DFT results

formula	system	functional	remark	specific surface energy (mean of both faces, relative to the crystal and free HF at 0 K) [J m⁻²]	0 K formation energy E_form relative to wurtzite bulk (P63mc) and HF(g) [meV per cation]	parent-phase energy above bulk wurtzite (P63mc) [meV per cation]	E_ads per HF on the clean slab (negative if exothermic) [eV]
cubic AlN (110) slab model (rock salt, Fm-3m, 10 cation layers, no substrate)	2×2 supercell, 2 HF adsorbed on each surface per 46 Å² cell	LDA on r2SCAN+rVV10 geometries	not checked against measurements	0.7	281.3	188.1	-4.217